Computed values

Formula, Symmetry, Case, Method, Remark, Result
ordered Hg₀.₇₅Zn₀.₂₅Te, "P4̄m2, No. 115", under biaxial strain of +1.2% in the (001) plane, Stillinger-Weber (force field), -, energy relative to the unstrained structure 1.586 meV atom⁻¹; direction-averaged in-plane stress σ_ip (positive for tension) 0.651 GPa
HfNb₂VC₄, "R3m, No. 160", "(0001) biaxial strain, ε_∥ = +1%, ε_⊥ = 0", MACE-MPA-0 (machine-learned potential), -, energy relative to the unstrained structure 4.675 meV atom⁻¹; direction-averaged in-plane stress σ_ip (positive for tension) 6.599 GPa
ordered In₀.₅Ga₀.₅P₀.₅As₀.₅, "R3m, No. 160", +0.75% strain applied along the [112̄0] axis, DFT-PBE, -, "energy relative to the unstrained structure 0.367 meV atom⁻¹; uniaxial stress (+ tensile, − compressive) 0.667 GPa"
TaWMo2Se8, Pmm2, +1.12% shear strain between [100] and [001], PBE+D3(BJ), -, energy relative to the unstrained structure 0.556 meV atom⁻¹; shear component of the stress tensor 0.781 GPa
ordered Si₀.₁₂₅Ge₀.₈₇₅, "P4̄3m, No. 215", "(001) biaxial strain, ε_∥ = -1.5%, ε_⊥ = 0", SevenNet-l3i5 (machine-learned potential), -, energy relative to the unstrained structure 5.233 meV atom⁻¹; direction-averaged in-plane stress σ_ip (positive for tension) -2.500 GPa
Ge₅Si, "P3m1, No. 156", under biaxial strain of +0.75% in the (112̄0) plane, GFN1-xTB (tight binding), -, energy relative to the unstrained structure 1.145 meV atom⁻¹; direction-averaged in-plane stress σ_ip (positive for tension) 0.987 GPa
K3Au3Sb2, R-3m, +1.5% uniaxial strain along [0001], PET-OMat-S (machine-learned potential), -, "energy relative to the unstrained structure 0.623 meV atom⁻¹; uniaxial stress (+ tensile, − compressive) 0.414 GPa"
SnGe₂N₄, "R3m, No. 160", applied [11̄00]–[112̄0] shear of +1.2%, DFT-PBEsol, -, energy relative to the unstrained structure 0.680 meV atom⁻¹; shear component of the stress tensor 1.650 GPa
BaPbZr₂O₆, "Pmm2, No. 25", +0.8% strain applied along the [001] axis, DFT-PBEsol, -, "energy relative to the unstrained structure 0.465 meV atom⁻¹; uniaxial stress (+ tensile, − compressive) 1.306 GPa"
ScIn₂GaO₆, "R3, No. 146", "(0001) biaxial strain, ε_∥ = +2.4%, ε_⊥ = 0", MACE-MPA-0 (machine-learned potential), -, energy relative to the unstrained structure 16.59 meV atom⁻¹; direction-averaged in-plane stress σ_ip (positive for tension) 8.710 GPa
ordered Cd₀.₂Hg₀.₈Te, "I4̄m2, No. 119", "(100) biaxial strain, ε_∥ = +1.5%, ε_⊥ = 0", DFT-PBE, -, energy relative to the unstrained structure 3.731 meV atom⁻¹; direction-averaged in-plane stress σ_ip (positive for tension) 1.095 GPa
B1 HfC, -, "(001) biaxial strain, ε_∥ = -3%, ε_⊥ = 0", PET-OMat-S (machine-learned potential), -, energy relative to the unstrained structure 45.97 meV atom⁻¹; direction-averaged in-plane stress σ_ip (positive for tension) -21.52 GPa
γ-Ca2SiO4, Pnma, +1.2% biaxial strain in the (010) plane, DFT-PBEsol, -, energy relative to the unstrained structure 1.809 meV atom⁻¹; direction-averaged in-plane stress σ_ip (positive for tension) 1.947 GPa
CoNiSi₄, "R3̄m, No. 166", under biaxial strain of -2.4% in the (112̄0) plane, PET-OMAD-S (machine-learned potential), -, energy relative to the unstrained structure 15.20 meV atom⁻¹; direction-averaged in-plane stress σ_ip (positive for tension) -8.146 GPa
Pb₃Ti₂SnO₉, "Cm, No. 8", applied [001]–[010] shear of +1.5%, DFT-r2SCAN, -, energy relative to the unstrained structure 0.640 meV atom⁻¹; shear component of the stress tensor 1.317 GPa
ordered Sc₀.₈Al₀.₂N, "R3̄m, No. 166", "under uniaxial strain of +2.4% in the [0001] direction, other dimensions fixed", DFT-PBEsol, -, "energy relative to the unstrained structure 8.446 meV atom⁻¹; uniaxial stress (+ tensile, − compressive) 10.83 GPa"
AlN, "Fm3̄m, No. 225", +2% strain applied along the [111] axis, revTPSS, -, "energy relative to the unstrained structure 6.750 meV atom⁻¹; uniaxial stress (+ tensile, − compressive) 13.01 GPa"
Sn, "Fm3̄m, No. 225", -1.2% strain applied along the [111] axis, PET-MAD-S 1.6 (machine-learned potential), -, "energy relative to the unstrained structure 0.462 meV atom⁻¹; uniaxial stress (+ tensile, − compressive) -0.401 GPa"
ordered Sr₀.₅Ca₀.₅Zr₀.₅Ti₀.₅O₃, "P4/n, No. 85", -1.2% strain applied along the [110] axis, PET-OMat-S (machine-learned potential), -, "energy relative to the unstrained structure 1.447 meV atom⁻¹; uniaxial stress (+ tensile, − compressive) -3.013 GPa"
ordered Ba₀.₅Sr₀.₅Hf₀.₅Ti₀.₅O₃, "Cm, No. 8", -2% strain applied along the [001] axis, DFT-r2SCAN, -, "energy relative to the unstrained structure 4.802 meV atom⁻¹; uniaxial stress (+ tensile, − compressive) -5.647 GPa"
rock-salt AgCl, Fm-3m, +1.5% uniaxial strain along [110], PBEsol+D3, -, "energy relative to the unstrained structure 0.261 meV atom⁻¹; uniaxial stress (+ tensile, − compressive) 0.325 GPa"
ordered GaSb₀.₅As₀.₅, "P4̄m2, No. 115", applied [100]–[001] shear of +1.12%, PET-MAD-S 1.6 (machine-learned potential), -, energy relative to the unstrained structure 0.575 meV atom⁻¹; shear component of the stress tensor 0.581 GPa
TiWO₅, "Amm2, No. 38", "(001) biaxial strain, ε_∥ = +3.6%, ε_⊥ = 0", PET-OMat-S (machine-learned potential), -, energy relative to the unstrained structure 53.20 meV atom⁻¹; direction-averaged in-plane stress σ_ip (positive for tension) 15.96 GPa
MnNiAs2, P-3m1, -2.4% biaxial strain in the (0001) plane, DFT-PBE, not the ground state; doubtful, energy relative to the unstrained structure 7.364 meV atom⁻¹
Ga₃AsSb₂, "I4̄m2, No. 119", under biaxial strain of +3% in the (001) plane, DFT-PBEsol, doubtful, energy relative to the unstrained structure 11.91 meV atom⁻¹
V2O5, -, "sheet, +1.5% biaxial strain in its plane", revPBE, -, energy relative to the unstrained structure 2.719 meV atom⁻¹; mean in-plane stress (σ_xx + σ_yy)/2 (negative in compression) 1.728 N/m
zinc blende Si₀.₅Ge₀.₅, "F4̄3m, No. 216", under biaxial strain of +1% in the (001) plane, DFT (LDA), -, energy relative to the unstrained structure 2.010 meV atom⁻¹; direction-averaged in-plane stress σ_ip (positive for tension) 1.522 GPa
PHF₂, "P2₁2₁2₁, No. 19", under biaxial strain of -2.25% in the (001) plane, vdW-DF-cx, -, energy relative to the unstrained structure 1.656 meV atom⁻¹; direction-averaged in-plane stress σ_ip (positive for tension) -1.030 GPa
ordered Hf₀.₂₅Zr₀.₅Ti₀.₂₅O₂, "Pm, No. 6", under biaxial strain of +1.2% in the (001) plane, DFT-PBEsol, -, energy relative to the unstrained structure 1.997 meV atom⁻¹; direction-averaged in-plane stress σ_ip (positive for tension) 2.640 GPa
YInN₂, "P4/mmm, No. 123", under biaxial strain of +1% in the (001) plane, PET-OMat-S (machine-learned potential), -, energy relative to the unstrained structure 2.422 meV atom⁻¹; direction-averaged in-plane stress σ_ip (positive for tension) 2.683 GPa
TlBiS₂, "R3̄m, No. 166", under biaxial strain of -0.75% in the (0001) plane, WC, -, energy relative to the unstrained structure 0.748 meV atom⁻¹; direction-averaged in-plane stress σ_ip (positive for tension) -0.573 GPa
NbTi₅C₂N₂, "C2, No. 5", under biaxial strain of +1% in the (001) plane, PET-OMat-S (machine-learned potential), -, energy relative to the unstrained structure 2.943 meV atom⁻¹; direction-averaged in-plane stress σ_ip (positive for tension) 3.931 GPa